Calculated properties

the barium lutetium oxide Ba2Lu2O5 (#46) (evaluated at temperature T = 300 K) was studied in r2SCAN meta-GGA, where its a-axis lattice thermal conductivity of a single 100 nm grain equals 1.6 W m⁻¹ K⁻¹, its phonon thermal conductivity in the b direction inside one 100 nm grain equals 1.8 W m⁻¹ K⁻¹ and its grain-interior phonon thermal conductivity parallel to c at 100 nm grain size equals 1.8 W m⁻¹ K⁻¹.